First-principles data

r2SCAN predicts that Ti3Co2Ni (P-3m1) has a resistivity times mean free path along worst axis of 14.5 ×10⁻¹⁶ Ω m² and a spin polarisation of current of 43 %.
r2SCAN predicts that Hf2Ta3Ir (P63/mmc) has a resistivity times mean free path along worst axis of 18.7 ×10⁻¹⁶ Ω m².
r2SCAN gives MoNiIr₂ (Pmmn, orthorhombic) a resistivity times mean free path along worst axis of 18.6 ×10⁻¹⁶ Ω m².
r2SCAN gives Sr₂ZnTaO₆ (C2/m, monoclinic) a resistivity times mean free path along worst axis of 34.9 ×10⁻¹⁶ Ω m² and a spin polarisation of current of -99 %.
r2SCAN predicts that La₃Pd₂Cu₃ (Cmcm, orthorhombic) has a resistivity times mean free path along worst axis of 35.0 ×10⁻¹⁶ Ω m².
r2SCAN predicts that La₃Mg (I4/mmm, tetragonal) has a resistivity times mean free path along worst axis of 15.0 ×10⁻¹⁶ Ω m².
r²SCAN+rVV10 gives AuSn₅Se₄ (I4/mmm, tetragonal) a resistivity times mean free path along worst axis of 31.0 ×10⁻¹⁶ Ω m².
r2SCAN predicts that Sr₂Pd₆Ge (P-3m1, trigonal) has a resistivity times mean free path along worst axis of 26.3 ×10⁻¹⁶ Ω m².
r2SCAN predicts that PuRh2Au (P4/mmm) has a resistivity times mean free path along worst axis of 14.9 ×10⁻¹⁶ Ω m² and a spin polarisation of current of -5 %.
r2SCAN predicts that Y₂AgS (Cmcm, orthorhombic) has a resistivity times mean free path along worst axis of 51.7 ×10⁻¹⁶ Ω m².
r2SCAN gives D019 WCo₃ (P6₃/mmc, hexagonal) a resistivity times mean free path along worst axis of 19.5 ×10⁻¹⁶ Ω m².
r²SCAN+rVV10 predicts that CaSb₃ (C2/m, monoclinic) has a resistivity times mean free path along worst axis of 132 ×10⁻¹⁶ Ω m².